Simulation summary

Ru2RhCo3Al6 (space group P1), Ga substituting for Co (site 1 of 3), 1 in 9 by r2SCAN (remark: doubtful: the cells may be in different spin or electronic states, so their differences needn't come from the stated change) → relative change in mean atomic volume 1.917 %
LaInF6 (space group Fm-3m, cubic), S replacing F, 1-in-24 replacement by r2SCAN (remark: doubtful: the cells may differ in a second way, such as a distortion that only some of them made, so their differences needn't come from the stated change) → relative change in mean atomic volume -6.034 %
L12 Fe3Pt (space group Pm-3m, cubic), Sn replacing Fe, 1-in-24 replacement by r2SCAN (remark: doubtful: the cells may differ in a second way, such as a distortion that only some of them made, so their differences needn't come from the stated change) → relative change in mean atomic volume 1.926 %
fergusonite lanthanum niobate, Sb replacing Nb, 1-in-4 replacement by PBEsol → relative change in mean atomic volume 0.469 %
CoPd (space group P-6m2), Ni substituting for Pd (site 1 of 2), 25% Ni by PBEsol (remark: doubtful) → relative change in mean atomic volume -4.239 %
Mg2NiAg (space group P4/mmm, tetragonal), Zn replacing Ag, 1-in-8 replacement by r2SCAN → relative change in mean atomic volume -0.419 %
SrPdBi2O6 (space group R3, rhombohedral), Te replacing Bi (site 2 of 2), 1-in-8 replacement by r2SCAN (remark: doubtful: the cells may differ in a second way, such as a distortion that only some of them made, so their differences needn't come from the stated change) → relative change in mean atomic volume 1.322 %
Pb4Sn2SeTe5 (space group P3m1, trigonal), Sb replacing Sn (next to 3 Se and 3 Te), 1-in-6 replacement by r2SCAN (remark: doubtful: the cell may not be fully relaxed) → relative change in mean atomic volume 0.325 %